First-principles data

When the etch step (*O)3Si(OH) + HF(g) + H2O(g) → (*O)2SiF(OH) + *OH + H2O(g) (HF breaking the Si-O back bond, with H2O as the proton's relay) on amorphous SiO₂ with a free OH density of 1.4 nm⁻² (Si site with initial Si-O bond lengths of 1.62, 1.64, 1.64 and 1.66 Å, cleavage of the 1.66 Å bond, 1.45 nm² surface cell) is calculated with r2SCAN+rVV10 (remark: one patch of a glass that a learned potential made; one site of one small amorphous model; the saddle covers only part of the step; the surface is metastable, as it has a lower form), the barrier ZPE correction (referenced to the adsorbed initial state) is -0.01 eV and the transition-state ZPVE relative to that of the separated reactants is 0.20 eV.
We ran r2SCAN+rVV10 on the reaction O-Ga(NMe2)2* + H2O → O-Ga(NMe2)(OH)* + HNMe2 (co-reactant's ligand exchange; following O-H* + Ga(NMe2)3 → O-Ga(NMe2)2* + HNMe2; the grafted Ga is bonded to one O and one OH of the surface) on hydroxylated rutile SnO₂ (110) surface with terminal and bridging OH densities of 4.7 and 4.7 nm⁻² respectively (in-plane supercell area 1.29 nm²) (remark: a structure isn't fully relaxed; charge probably enters the slab's conduction band, so it's sensitive to the k-mesh and method; sensitive to the slab's thickness; the reference surface relaxed to a lower form; the starting surface has a lower form; the surface rearranged as it relaxed) and found that its zero-point vibrational contribution to the activation energy out of the adsorbed precursor state is -0.11 eV.
We ran r2SCAN+rVV10 on the reaction PH3(g) → PH2* + H* (dissociative adsorption; PH2 goes to the In atom and H to the Sb atom) at two bonded surface atoms (bare In and bare Sb) on clean InSb(110) (1.80 nm² cell) and found that its zero-point vibrational contribution to the activation energy out of the adsorbed precursor state is -0.12 eV, its change in the transition-state energy on including ZPE, versus separated reactants is -0.06 eV, its zero-point energy correction to the adsorption energy before reaction is 0.06 eV and its ZPE correction to the reaction energy, separated reactants → product is -0.01 eV.
When the reaction WF4* → WF3* + F* (further dissociation; following WF6 → WF5* + F* and then WF5* → WF4* + F*; the grafted W is bonded to four W of the surface) on W(110) surface, no adsorbates or surface termination groups (in-plane supercell area 1.13 nm²) is calculated with r2SCAN+rVV10, the ZPVE correction to the activation barrier is -0.02 eV and the ZPE correction to the reaction energy is -0.01 eV.
When the reaction SbH3(g) → SbH2* + H* (dissociative adsorption) at the two atoms of the upper terrace's last dimer (bare Si and bare Si) on otherwise hydrogen-covered silicon (001)-(2×1) surface with SB steps in the rebonded configuration (in-plane supercell area 4.73 nm²) is calculated with r2SCAN+rVV10, the zero-point vibrational contribution to the activation energy out of the adsorbed precursor state is -0.03 eV, the change in the transition-state energy on including ZPE, versus separated reactants is -0.01 eV, the zero-point energy correction to the adsorption energy before reaction is 0.02 eV and the ZPE correction to the reaction energy, separated reactants → product is 0.08 eV.
When the etch step (*N)2SiF2 + H(g) → (*N)SiF2• + *NH (H• breaking the Si-N back bond, from the N side; once the site has reacted with 1 HF; the site also has a dative bond to *NH2) on beta-Si₃N₄ (0001) surface bearing 6.0 NH₂ and 6.0 NH per nm² (1.50 nm² slab cell) is calculated with r2SCAN+rVV10, the ZPE correction to Ea (from the adsorbed state) is -0.03 eV and the zero-point correction to the adsorption energy before reaction is 0.13 eV.
We ran r2SCAN+rVV10 on the etch step (*O)2Si(OH)2 + H2O(g) → (*O)Si(OH)3 + *OH (H2O breaking the Si-O back bond, with a neighbouring group of the surface as the proton's relay; once the site has reacted with 1 H2O) on NH₂/OH/NH-terminated a-Si₂N₂O (1.7, 3.4 and 3.4 groups/nm², respectively) (Si site with initial Si-O bond lengths of 1.60, 1.63, 1.63 and 1.63 Å, cleavage of the 1.63 Å bond, 1.18 nm² surface cell) (remark: one patch of a glass that a learned potential made; one site of one small amorphous model; the surface is metastable, as it has a lower form) and found that its barrier ZPE correction (referenced to the adsorbed initial state) is -0.12 eV, its transition-state ZPVE relative to that of the separated reactants is 0.00 eV and its ZPE correction to the reactant adsorption energy is 0.12 eV.
We ran r2SCAN+rVV10 on the ligand transfer F* + SiCl3(CH3) → Cl* + SiFCl2(CH3), which hands Cl to a top Al atom (originally bonded to 2 O and 2 F) on F-terminated α-Al₂O₃(0001) (10.2 F/nm²) (1.37 nm² slab cell) (remark: the starting site has a lower form) and found that its ZPE correction to Ea (from the adsorbed state) is -0.01 eV, its difference in zero-point vibrational energy between the transition state and the separated reactants is 0.01 eV, its zero-point correction to the adsorption energy before reaction is 0.02 eV and its zero-point energy correction to the reaction energy, from separated reactants to separated products is 0.00 eV.